Relaxed structures from a DFT study of these cases:
- an O vacancy with 2 N in place of 2 O beside it near the interface of SiO2 on the polar faces of GaN
- an O vacancy near the interface of SiO2 on the polar faces of GaN

They can include metastable forms and reference structures, such as a clean host or a free molecule. Learned potentials proposed many of the starting structures, and made any amorphous part.

A periodic cell (Ga79H6N77O70Si33, charge -2), relaxed in r2SCAN:
265
Lattice="11.4786 0 0 -0.4415 11.4701 0 0.483 -0.349 25.1699" pbc="T T T"
N 2.292 8.855 0.428
N 8.447 7.208 0.506
N 4.581 11.118 0.6
N 9.368 4.188 0.688
N 6.238 4.885 0.737
N 3.212 5.738 0.709
N 0.106 6.486 0.705
N 5.4 8.014 0.683
N 1.875 0.465 0.838
N 0.998 3.473 0.839
N 10.697 9.566 0.817
N 7.707 10.36 0.836
N 10.301 1.194 0.896
N 7.184 1.929 0.889
N 4.097 2.726 0.959
Ga 4.061 9.351 1.225
Ga 8.002 5.437 1.272
Ga 1.868 7.066 1.268
Ga 10.242 7.738 1.26
Ga 7.186 8.553 1.331
Ga 1.016 10.093 1.319
Ga 6.745 0.118 1.392
Ga 3.704 0.887 1.357
Ga 8.963 2.436 1.437
Ga 2.75 3.999 1.439
Ga 11.11 4.743 1.361
Ga 4.986 6.205 1.377
Ga 0.551 1.708 1.5
Ga 5.866 3.189 1.526
Ga 9.442 10.893 1.493
N 8.044 5.492 3.249
N 1.884 7.043 3.241
N 10.236 7.77 3.237
N 4.077 9.315 3.214
N 6.737 0.118 3.339
N 3.666 0.888 3.325
N 11.132 4.72 3.307
N 4.973 6.252 3.309
N 7.175 8.533 3.274
N 1.008 10.067 3.271
N 0.569 1.675 3.41
N 8.936 2.435 3.378
N 5.853 3.189 3.431
N 2.753 3.975 3.362
N 9.403 10.842 3.406
Ga 0.105 6.516 3.914
Ga 8.491 7.256 3.946
Ga 5.399 8.045 3.934
Ga 2.333 8.812 3.937
Ga 1.898 0.374 3.972
Ga 10.274 1.167 4.03
Ga 7.176 1.897 4.017
Ga 4.07 2.677 4.014
Ga 0.985 3.472 4.004
Ga 9.362 4.237 3.97
Ga 6.302 4.992 3.994
Ga 3.201 5.766 3.959
Ga 10.727 9.536 3.951
Ga 7.62 10.312 3.98
Ga 4.53 11.077 3.972
N 1.882 0.369 5.909
N 7.158 1.903 5.938
N 0.984 3.453 5.921
N 9.358 4.234 5.905
N 6.292 4.988 5.929
N 3.215 5.75 5.894
N 0.113 6.505 5.872
N 8.488 7.262 5.896
N 5.409 8.038 5.893
N 2.336 8.815 5.884
N 10.733 9.542 5.888
N 7.618 10.311 5.919
N 4.534 11.079 5.922
N 10.271 1.152 5.957
N 4.065 2.684 5.952
Ga 1.891 7.026 6.519
Ga 10.257 7.775 6.547
Ga 6.745 0.12 6.594
Ga 3.637 0.881 6.572
Ga 0.579 1.661 6.58
Ga 8.924 2.441 6.551
Ga 5.849 3.2 6.583
Ga 2.732 3.98 6.579
Ga 11.132 4.711 6.557
Ga 8.044 5.49 6.616
Ga 4.971 6.258 6.589
Ga 7.174 8.535 6.585
Ga 4.096 9.3 6.587
Ga 0.999 10.069 6.584
Ga 9.4 10.807 6.556
N 1.913 7.027 8.434
N 6.76 0.124 8.535
N 3.634 0.884 8.505
N 0.596 1.65 8.506
N 8.905 2.438 8.451
N 5.84 3.204 8.517
N 2.703 3.989 8.507
N 11.125 4.68 8.484
N 4.974 6.253 8.539
N 10.249 7.765 8.481
N 7.18 8.534 8.534
N 4.107 9.299 8.544
N 0.998 10.074 8.535
N 9.419 10.785 8.478
N 8.023 5.477 8.563
Ga 10.25 1.159 9.045
Ga 0.142 6.485 9.018
Ga 4.042 2.709 9.083
Ga 4.539 11.116 9.143
Ga 1.884 0.38 9.248
Ga 7.185 1.935 9.201
Ga 0.955 3.42 9.236
Ga 9.358 4.17 9.198
Ga 3.197 5.753 9.196
Ga 8.497 7.256 9.21
Ga 5.441 8.012 9.222
Ga 2.306 8.784 9.165
Ga 10.729 9.52 9.219
Ga 7.673 10.322 9.192
Ga 6.254 4.962 9.261
N 10.207 1.168 10.872
N 0.218 6.476 10.874
N 3.979 2.745 10.962
N 7.132 1.939 11.127
N 9.342 4.165 11.112
N 3.213 5.752 11.11
N 2.325 8.797 11.099
N 7.73 10.334 11.122
N 4.529 11.125 11.116
N 1.935 0.39 11.24
N 0.892 3.39 11.234
N 8.484 7.243 11.169
N 5.452 8.036 11.225
N 10.768 9.426 11.203
N 6.201 4.936 11.26
Ga 4.08 9.324 11.496
Ga 11.082 4.797 11.63
Ga 6.806 0.143 11.7
Ga 3.721 1.02 11.713
Ga 5.722 3.086 11.742
Ga 10.334 7.562 11.659
Ga 9.551 10.91 11.727
Ga 0.373 1.494 11.829
Ga 2.691 3.976 11.807
Ga 8.017 5.405 11.775
Ga 1.873 6.995 11.791
Ga 7.253 8.596 11.884
Ga 4.905 6.249 11.96
Ga 1.003 10.079 11.962
Ga 8.976 2.312 12.068
N 11.13 0.188 13.134
O 10.611 6.072 13.061
O 4.87 2.074 13.239
H 2.744 3.971 13.332
H 1.7 6.914 13.307
O 6.621 -0.14 13.45
O 8.14 5.402 13.577
O 1.571 9.728 13.643
O 7.294 8.906 13.685
O 4.825 6.377 13.792
Si 10.052 0.786 14.31
Si 9.577 5.631 14.252
Si 7.064 10.359 14.378
O 8.513 11.061 14.656
Si 4.94 2.466 14.831
O 6.049 3.674 14.908
O 3.251 8.123 14.943
O 10.075 4.319 14.995
Si 2.433 9.514 14.956
O 3.553 10.697 15.006
Si 3.985 6.699 15.131
O 9.605 6.901 15.274
O 3.492 2.956 15.361
O 2.86 5.542 15.368
N 10.53 1.671 15.562
O 0.944 3.674 15.683
O 6.125 10.284 15.722
O 5.428 1.252 15.779
Si 10.86 3.219 15.927
Si 2.467 4.078 15.938
Si 4.768 11.126 15.99
O 7.383 5.856 16.08
Si 6.781 4.329 16.199
O 1.55 9.561 16.305
O 4.842 6.824 16.55
Si 8.524 6.977 16.454
O 8.169 8.551 16.693
O 7.883 3.302 16.753
O 10.504 9.872 16.857
O 5.626 4.469 17.341
O 10.363 3.523 17.504
O 2.629 4.132 17.535
Si 0.5 9.601 17.498
Si 9.022 9.683 17.491
O 4.287 10.828 17.513
O 8.115 11.005 17.7
Si 5.289 5.97 17.869
O 9.127 6.516 17.889
Si 8.862 3.255 18.052
O 0.527 8.178 18.303
O 0.924 10.794 18.538
O 6.607 6.469 18.722
O 8.634 1.865 18.853
Si 2.763 4.896 18.923
O 4.065 5.87 18.921
Si 4.922 -0.146 19.034
Si 8.049 0.374 19.002
O 9.393 9.235 19.02
O 8.346 4.396 19.116
Si 8.144 6 19.071
O 6.455 0.335 19.185
O 1.475 5.826 19.245
O 4.012 1.179 19.287
Si 1 7.328 19.599
O 2.945 3.693 19.976
O 4.069 10.073 20.019
Si 1.218 -0.11 20.052
O 2.27 8.099 20.241
O 1.653 1.439 20.255
Si 3.139 2.126 20.278
Si 9.453 10.137 20.367
O 8.183 11.127 20.353
O 8.607 6.657 20.472
O 10.731 11.117 20.51
O 11.246 7.171 20.665
Si 2.896 9.417 20.941
O 1.732 10.532 21.061
Si 9.779 7.396 21.302
O 9.49 8.982 21.489
O 3.955 2.193 21.673
O 5.346 0.032 22.335
O 3.254 8.951 22.469
Si 4.827 1.471 22.802
O 9.672 6.772 22.827
O 5.731 8.956 23.403
O 4.915 4.468 23.498
O 11.055 4.59 23.527
O 1.132 7.642 23.489
O 6.043 2.233 23.568
O 9.778 2.228 23.601
O 8.357 4.408 23.615
O 2.322 5.04 23.552
O 6.973 6.562 23.648
O 1.113 1.186 23.717
O 7.779 -0.248 23.792
O 4.274 6.906 23.79
O 8.311 8.638 23.824
Si 2.29 8.704 23.772
Ga 5.591 10.694 23.786
O 9.902 10.653 23.818
O 3.691 1.027 23.943
Ga 0.756 5.898 23.919
Si 8.528 7.054 23.938
O 1.625 10.196 23.864
Si 9.785 3.766 24.036
Ga 6.599 4.001 23.965
Ga 10.849 0.892 24.099
Si 3.771 5.379 24.086
Si 5.732 7.555 24.085
Si 8.436 10.171 24.239
Si 2.302 0.274 24.251
H 7.635 1.545 25.033
H 1.493 3.07 24.985
H 11.126 9.335 24.971
H 4.658 2.399 25.114

A periodic cell (Ga79H6N77O70Si33, charge -1, net moment 1 μB), relaxed in r2SCAN:
265
Lattice="11.4786 0 0 -0.4415 11.4701 0 0.483 -0.349 25.1699" pbc="T T T"
N 2.291 8.859 0.431
N 8.446 7.213 0.507
N 4.58 11.123 0.602
N 9.367 4.192 0.693
N 6.236 4.889 0.74
N 3.21 5.742 0.713
N 0.105 6.491 0.709
N 5.398 8.02 0.685
N 1.875 0.47 0.84
N 0.997 3.477 0.843
N 10.697 9.572 0.82
N 7.707 10.365 0.838
N 10.301 1.198 0.899
N 7.183 1.934 0.892
N 4.095 2.73 0.96
Ga 4.059 9.357 1.222
Ga 8.001 5.442 1.268
Ga 1.867 7.072 1.265
Ga 10.241 7.744 1.255
Ga 7.185 8.558 1.328
Ga 1.016 10.098 1.319
Ga 6.744 0.123 1.389
Ga 3.704 0.891 1.354
Ga 8.963 2.441 1.435
Ga 2.749 4.004 1.437
Ga 11.11 4.749 1.359
Ga 4.984 6.211 1.374
Ga 0.551 1.712 1.499
Ga 5.864 3.194 1.524
Ga 9.441 10.898 1.492
N 1.884 7.053 3.244
N 10.236 7.781 3.238
N 4.076 9.324 3.217
N 6.735 0.126 3.342
N 3.664 0.896 3.329
N 11.133 4.728 3.312
N 8.043 5.501 3.251
N 4.97 6.261 3.311
N 7.173 8.543 3.275
N 1.008 10.076 3.276
N 0.57 1.682 3.414
N 8.936 2.443 3.382
N 5.851 3.195 3.433
N 2.752 3.982 3.365
N 9.402 10.85 3.411
Ga 0.105 6.527 3.906
Ga 8.491 7.266 3.937
Ga 5.397 8.055 3.928
Ga 2.333 8.821 3.936
Ga 10.727 9.545 3.949
Ga 1.898 0.382 3.973
Ga 10.274 1.175 4.026
Ga 7.175 1.905 4.012
Ga 4.067 2.683 4.011
Ga 0.985 3.478 3.999
Ga 9.361 4.246 3.963
Ga 6.299 5.001 3.983
Ga 3.199 5.774 3.953
Ga 7.62 10.322 3.976
Ga 4.528 11.085 3.968
N 1.883 0.381 5.92
N 7.158 1.914 5.942
N 0.984 3.46 5.923
N 9.358 4.246 5.906
N 6.287 5 5.923
N 3.211 5.76 5.894
N 0.113 6.521 5.871
N 8.489 7.278 5.892
N 5.406 8.051 5.895
N 2.336 8.829 5.893
N 10.733 9.556 5.894
N 7.618 10.325 5.923
N 4.531 11.09 5.926
N 10.272 1.163 5.962
N 4.061 2.69 5.957
Ga 8.925 2.451 6.539
Ga 11.137 4.728 6.538
Ga 1.891 7.038 6.511
Ga 10.256 7.789 6.539
Ga 6.74 0.13 6.583
Ga 3.637 0.888 6.579
Ga 0.58 1.671 6.577
Ga 5.844 3.213 6.568
Ga 2.732 3.99 6.572
Ga 8.038 5.509 6.591
Ga 4.967 6.269 6.577
Ga 7.172 8.547 6.574
Ga 4.096 9.314 6.587
Ga 0.999 10.082 6.586
Ga 9.4 10.819 6.551
N 1.915 7.042 8.434
N 6.753 0.137 8.535
N 3.636 0.888 8.528
N 0.593 1.66 8.518
N 8.907 2.453 8.452
N 5.832 3.22 8.508
N 2.7 3.998 8.508
N 11.135 4.703 8.471
N 8.013 5.505 8.543
N 4.97 6.264 8.533
N 10.248 7.786 8.482
N 7.179 8.55 8.53
N 0.999 10.09 8.55
N 9.42 10.805 8.485
N 4.11 9.318 8.558
Ga 10.252 1.172 9.035
Ga 0.144 6.508 9.008
Ga 4.037 2.72 9.081
Ga 9.361 4.216 9.127
Ga 7.168 1.949 9.155
Ga 0.955 3.435 9.226
Ga 6.25 4.978 9.243
Ga 3.195 5.764 9.187
Ga 8.497 7.276 9.195
Ga 5.441 8.02 9.207
Ga 2.31 8.795 9.156
Ga 10.727 9.537 9.218
Ga 7.668 10.336 9.175
Ga 4.545 11.129 9.167
Ga 1.884 0.395 9.26
N 10.198 1.188 10.888
N 0.216 6.504 10.87
N 3.976 2.751 10.963
N 9.344 4.234 11.043
N 7.125 1.961 11.097
N 3.208 5.759 11.106
N 2.34 8.802 11.1
N 7.723 10.35 11.105
N 0.881 3.4 11.235
N 6.2 4.949 11.249
N 8.488 7.265 11.168
N 5.456 8.036 11.213
N 10.764 9.46 11.219
N 4.554 11.136 11.183
N 1.92 0.404 11.276
Ga 4.096 9.321 11.493
Ga 11.095 4.821 11.616
Ga 6.831 0.164 11.731
Ga 3.721 1.036 11.749
Ga 5.711 3.109 11.732
Ga 10.334 7.582 11.656
Ga 9.519 10.92 11.742
Ga 8.946 2.437 11.77
Ga 2.688 3.987 11.802
Ga 8.006 5.444 11.764
Ga 1.874 6.998 11.792
Ga 0.364 1.519 11.86
Ga 7.245 8.613 11.855
Ga 1.036 10.058 11.934
Ga 4.9 6.255 11.953
O 10.615 6.022 13.06
N 11.013 0.251 13.169
O 4.868 2.035 13.227
H 2.742 3.964 13.326
H 1.678 6.93 13.303
O 7.069 0.119 13.507
O 8.147 5.352 13.56
O 7.26 8.962 13.646
O 1.496 9.762 13.662
O 4.822 6.376 13.782
Si 9.589 5.534 14.242
Si 7.164 10.378 14.425
Si 10.265 0.475 14.637
Si 4.921 2.454 14.82
O 6.033 3.658 14.883
O 10.055 4.15 14.897
O 3.22 8.114 14.893
Si 2.415 9.512 14.938
O 8.678 10.819 14.915
O 3.561 10.678 14.955
Si 3.968 6.697 15.114
O 3.469 2.947 15.332
O 2.845 5.534 15.342
O 9.652 6.763 15.308
N 10.595 1.577 15.727
O 0.929 3.663 15.67
O 6.111 10.303 15.669
O 5.399 1.241 15.77
Si 2.456 4.074 15.926
Si 10.865 3.178 15.951
Si 4.747 11.117 15.977
O 7.376 5.831 16.061
Si 6.758 4.312 16.183
O 1.57 9.57 16.307
O 4.821 6.829 16.532
Si 8.543 6.915 16.459
O 7.853 3.275 16.735
O 8.212 8.499 16.657
O 10.527 9.869 16.84
O 5.594 4.466 17.309
O 10.319 3.554 17.483
O 2.613 4.129 17.517
Si 0.518 9.588 17.505
Si 9.035 9.652 17.465
O 4.268 10.804 17.491
O 8.101 10.957 17.68
Si 5.267 5.966 17.852
O 9.116 6.469 17.905
Si 8.825 3.237 18.043
O 0.535 8.158 18.289
O 0.933 10.781 18.54
O 6.589 6.455 18.702
O 8.63 1.83 18.813
Si 2.75 4.883 18.915
O 4.045 5.865 18.902
Si 4.909 -0.172 19.021
Si 8.04 0.339 18.978
O 9.412 9.213 18.994
O 8.294 4.36 19.113
Si 8.115 5.97 19.08
O 6.446 0.303 19.15
O 1.462 5.806 19.242
O 4.007 1.155 19.28
Si 0.989 7.31 19.598
O 2.947 3.673 19.953
O 4.059 10.047 20.003
Si 1.216 -0.122 20.056
O 1.648 1.428 20.25
O 2.252 8.083 20.247
Si 3.137 2.11 20.271
Si 9.452 10.114 20.347
O 8.178 11.1 20.327
O 8.583 6.626 20.476
O 10.727 11.095 20.501
O 11.223 7.153 20.648
Si 2.89 9.4 20.94
O 1.732 10.523 21.062
Si 9.761 7.375 21.296
O 9.469 8.961 21.469
O 3.95 2.187 21.666
O 5.346 0.033 22.329
O 3.253 8.943 22.467
Si 4.826 1.472 22.798
O 9.664 6.765 22.825
O 5.729 8.96 23.405
O 4.913 4.471 23.5
O 11.055 4.592 23.532
O 1.128 7.645 23.492
O 6.041 2.236 23.564
O 9.775 2.23 23.607
O 8.356 4.413 23.622
O 2.32 5.041 23.555
O 1.114 1.188 23.719
O 6.969 6.565 23.651
O 7.779 -0.244 23.796
O 4.27 6.91 23.795
O 8.313 8.64 23.824
Si 2.289 8.704 23.771
Ga 5.591 10.699 23.782
O 9.904 10.655 23.819
O 3.693 1.028 23.943
Ga 0.755 5.901 23.92
Si 8.524 7.055 23.938
O 1.629 10.198 23.865
Si 9.784 3.769 24.039
Ga 6.597 4.003 23.962
Ga 10.849 0.895 24.098
Si 3.769 5.382 24.087
Si 5.729 7.559 24.086
Si 8.437 10.174 24.238
Si 2.303 0.277 24.251
H 7.636 1.55 25.036
H 1.491 3.074 24.989
H 11.125 9.343 24.974
H 4.655 2.403 25.115

A periodic cell (Ga79H6N77O70Si33, charge +4), relaxed in r2SCAN:
265
Lattice="11.4786 0 0 -0.4415 11.4701 0 0.483 -0.349 25.1699" pbc="T T T"
N 2.325 8.921 0.439
N 8.488 7.296 0.512
N 4.623 11.206 0.609
N 9.411 4.267 0.722
N 3.245 5.816 0.742
N 5.441 8.099 0.698
N 1.925 0.54 0.849
N 6.276 4.966 0.751
N 0.141 6.558 0.753
N 10.745 9.655 0.838
N 7.752 10.434 0.836
N 10.346 1.27 0.921
N 7.232 2.01 0.9
N 1.042 3.552 0.873
N 4.147 2.809 0.981
Ga 4.1 9.437 1.201
Ga 8.042 5.52 1.257
Ga 1.907 7.145 1.27
Ga 10.284 7.826 1.252
Ga 7.227 8.635 1.325
Ga 1.066 10.173 1.321
Ga 6.791 0.199 1.373
Ga 3.755 0.971 1.35
Ga 9.01 2.516 1.441
Ga 11.15 4.818 1.381
Ga 5.027 6.287 1.368
Ga 0.598 1.783 1.499
Ga 5.919 3.273 1.526
Ga 2.796 4.079 1.451
Ga 9.482 10.974 1.492
N 4.129 9.415 3.229
N 3.719 0.987 3.348
N 8.103 5.592 3.274
N 5.025 6.351 3.325
N 1.935 7.144 3.269
N 10.29 7.877 3.262
N 7.231 8.634 3.292
N 1.061 10.169 3.302
N 6.797 0.22 3.355
N 0.624 1.772 3.437
N 8.994 2.533 3.41
N 2.808 4.071 3.399
N 11.186 4.817 3.358
N 9.456 10.945 3.433
N 5.916 3.281 3.453
Ga 3.254 5.872 3.939
Ga 0.159 6.625 3.894
Ga 8.547 7.359 3.929
Ga 5.453 8.147 3.903
Ga 2.39 8.912 3.923
Ga 10.777 9.641 3.941
Ga 4.59 11.177 3.944
Ga 1.955 0.479 3.96
Ga 10.33 1.269 4.022
Ga 7.24 1.995 4.015
Ga 4.134 2.773 3.995
Ga 1.04 3.565 4.003
Ga 9.412 4.332 3.968
Ga 6.357 5.091 3.964
Ga 7.676 10.414 3.962
N 1.949 0.497 5.947
N 6.355 5.1 5.935
N 3.273 5.875 5.912
N 0.174 6.638 5.902
N 8.557 7.383 5.924
N 5.477 8.154 5.905
N 2.399 8.93 5.92
N 10.786 9.672 5.926
N 7.688 10.433 5.944
N 4.605 11.197 5.937
N 10.34 1.273 6.002
N 7.243 2.02 5.985
N 4.146 2.792 5.972
N 1.049 3.561 5.966
N 9.422 4.338 5.957
Ga 3.717 0.995 6.543
Ga 5.924 3.32 6.549
Ga 2.82 4.095 6.52
Ga 11.202 4.85 6.508
Ga 5.039 6.373 6.536
Ga 1.95 7.142 6.502
Ga 10.32 7.904 6.527
Ga 7.237 8.66 6.548
Ga 4.17 9.421 6.543
Ga 1.062 10.191 6.536
Ga 9.457 10.94 6.543
Ga 6.812 0.233 6.564
Ga 0.639 1.772 6.57
Ga 9.004 2.547 6.568
Ga 8.099 5.613 6.567
N 3.728 1.003 8.535
N 5.932 3.333 8.539
N 2.813 4.117 8.482
N 11.213 4.856 8.486
N 5.055 6.367 8.533
N 1.972 7.155 8.495
N 10.32 7.935 8.54
N 7.247 8.683 8.543
N 1.067 10.215 8.547
N 9.478 10.958 8.535
N 6.839 0.25 8.556
N 0.66 1.776 8.604
N 9.011 2.551 8.572
N 8.088 5.618 8.564
N 4.19 9.434 8.557
Ga 4.133 2.834 9.05
Ga 0.189 6.643 9.011
Ga 10.343 1.262 9.108
Ga 7.223 2.042 9.137
Ga 1.071 3.609 9.109
Ga 9.451 4.368 9.092
Ga 3.297 5.866 9.119
Ga 8.544 7.398 9.139
Ga 2.398 8.946 9.065
Ga 4.638 11.238 9.133
Ga 1.998 0.492 9.181
Ga 6.331 5.096 9.237
Ga 5.51 8.125 9.154
Ga 10.793 9.718 9.172
Ga 7.733 10.455 9.194
N 4.087 2.867 10.945
N 0.21 6.681 10.989
N 1.048 3.614 11.112
N 9.462 4.374 11.06
N 3.278 5.896 11.117
N 2.421 8.97 11.076
N 10.354 1.308 11.161
N 7.232 2.053 11.191
N 8.557 7.392 11.151
N 5.513 8.127 11.179
N 10.826 9.715 11.238
N 7.809 10.48 11.154
N 4.658 11.244 11.169
N 6.281 5.084 11.323
N 2.023 0.496 11.356
Ga 9.011 2.606 11.445
Ga 1.963 7.178 11.422
Ga 4.207 9.444 11.427
Ga 0.665 1.813 11.501
Ga 10.338 7.903 11.457
Ga 3.839 1.137 11.731
Ga 5.796 3.232 11.734
Ga 11.224 4.915 11.678
Ga 6.894 0.24 11.826
Ga 2.827 4.104 11.775
Ga 8.105 5.593 11.781
Ga 7.282 8.713 11.789
Ga 1.106 10.146 11.949
Ga 9.536 11.035 11.947
Ga 4.965 6.407 11.968
O 4.909 1.912 13.155
H 2.897 4.044 13.292
O 11.142 5.533 13.379
O 8.433 5.457 13.532
O 7.214 0.049 13.603
O 7.161 8.843 13.592
O 1.388 9.257 13.584
N 10.481 11.263 13.713
O 4.492 6.683 13.779
Si 9.839 5.215 14.27
Si 6.944 10.17 14.462
Si 4.878 2.281 14.748
O 9.884 3.619 14.659
O 5.987 3.492 14.792
O 3.326 10.468 14.894
Si 2.121 9.418 14.982
N 10.659 1.038 15.144
O 3.402 2.734 15.209
Si 3.874 6.446 15.226
Si 9.828 10.927 15.245
O 2.75 5.286 15.304
O 0.854 3.271 15.415
O 8.328 10.354 15.373
O 2.777 7.858 15.51
O 5.753 10.003 15.538
Si 10.821 2.699 15.614
O 9.9 6.219 15.55
O 5.284 1.025 15.668
Si 2.338 3.782 15.832
Si 4.509 10.944 15.953
O 7.454 5.455 16.074
Si 6.746 3.988 16.152
O 1.194 9.708 16.245
H 2.303 7.653 16.338
Si 8.646 6.484 16.529
O 7.769 2.835 16.591
O 4.794 6.488 16.561
O 8.235 8.063 16.578
O 10.248 9.971 16.614
O 10.268 2.739 17.157
O 5.548 4.1 17.242
Si 8.648 9.431 17.321
O 2.398 3.835 17.417
O 4.004 10.699 17.451
Si 0.239 9.609 17.55
O 7.457 10.434 17.709
Si 8.771 2.711 17.867
Si 5.225 5.552 17.895
O 9.107 6.168 18.031
O 0.411 8.12 18.148
O 8.545 1.31 18.615
O 0.533 10.814 18.552
O 6.566 5.946 18.749
O 9.455 9.258 18.733
Si 2.526 4.639 18.812
O 3.931 5.47 18.836
O 8.395 3.891 18.921
O 1.313 5.713 18.904
Si 4.597 -0.248 19.006
Si 7.68 -0.009 18.976
Si 8.115 5.486 19.12
O 6.123 0.261 19.165
O 3.652 1.047 19.212
Si 0.858 7.165 19.457
O 2.511 3.487 19.913
O 3.78 9.96 19.95
O 2.167 7.853 20.093
Si 0.479 11.188 20.178
Si 2.893 1.975 20.331
Si 9.233 9.896 20.252
O 7.856 10.727 20.27
O 1.453 1.201 20.501
O 8.581 6.052 20.548
O 11.11 6.978 20.497
O 10.419 10.936 20.586
Si 2.685 9.187 20.878
O 1.381 10.139 20.977
Si 9.659 7.066 21.23
O 9.162 8.601 21.17
O 3.899 2.169 21.572
O 5.292 0.07 22.324
O 3.157 8.785 22.366
Si 4.82 1.542 22.754
O 9.667 6.731 22.822
O 6.075 2.305 23.449
O 5.708 9.036 23.416
O 4.921 4.511 23.535
O 9.794 2.285 23.643
O 11.094 4.64 23.556
O 2.34 5.14 23.575
O 1.055 7.744 23.578
O 1.147 1.236 23.731
O 8.383 4.467 23.655
O 6.999 6.643 23.656
O 7.813 -0.185 23.786
O 4.306 6.97 23.824
Si 2.296 8.735 23.77
O 8.386 8.707 23.779
O 1.812 10.293 23.814
O 9.948 10.715 23.814
Ga 5.622 10.785 23.761
Ga 6.62 4.049 23.945
Si 8.554 7.121 23.939
O 3.716 1.192 23.952
Ga 0.768 5.967 23.957
Ga 10.884 0.957 24.107
Si 9.816 3.827 24.06
Si 3.794 5.449 24.11
Si 5.758 7.633 24.092
Si 8.477 10.237 24.229
Si 2.366 0.366 24.256
H 7.704 1.633 25.042
H 1.534 3.162 25.018
H 11.167 9.417 24.989
H 4.679 2.484 25.132
